DFT results

Calculations on W in dilute solid solution in Ti3GaC2 (titanium gallium carbide) in P63/mmc with r2SCAN yield a heat of solution of W of -0.55 eV, a heat of solution of W at saturation of -0.37 eV and a change of volume by one atom of W of -1.2 Å³.
Calculations on W in dilute solid solution in ScTi4N6 (scandium titanium nitride) in Cmcm with r2SCAN yield a heat of solution of W of -0.95 eV, a heat of solution of W at saturation of 0.45 eV and a change of volume by one atom of W of 1.1 Å³.
With r2SCAN, we obtain for a dilute W solute in Co10GaB3 in Fm-3m a heat of solution of W of -0.56 eV, a heat of solution of W at saturation of -0.02 eV and a change of volume by one atom of W of 0.5 Å³.
With r2SCAN, we obtain for W in dilute solid solution in monoclinic Nb6C5 a heat of solution of W of 0.27 eV, a heat of solution of W at saturation of 0.57 eV and a change of volume by one atom of W of -1.8 Å³.
With r2SCAN, we obtain for a dilute W solute in Hf6C5N in C2/m a heat of solution of W of 0.48 eV, a heat of solution of W at saturation of 0.84 eV and a change of volume by one atom of W of -5.0 Å³.
With r2SCAN, we obtain for W in dilute solid solution in intermetallic FeCo in Fd-3m a heat of solution of W of 1.11 eV, a heat of solution of W at saturation of 1.11 eV and a change of volume by one atom of W of 5.7 Å³.
Calculations on W in dilute solid solution in YHf2N3 (yttrium hafnium nitride) in P-3m1 with r2SCAN yield a heat of solution of W of 2.25 eV, a heat of solution of W at saturation of 2.25 eV and a change of volume by one atom of W of -3.2 Å³.
Calculations on W in dilute solid solution in intermetallic TaRu3 in Pm-3m with r2SCAN yield a heat of solution of W of -0.37 eV, a heat of solution of W at saturation of -0.06 eV and a change of volume by one atom of W of -1.7 Å³.